{"compound": "SrB2O4", "space_group": "P2_1/c", "system": "share: 50", "method": "PBE0 with 50% exact exchange", "band gap calculated using PBE0 with 50% Hartree–Fock exchange [eV]": 11.44}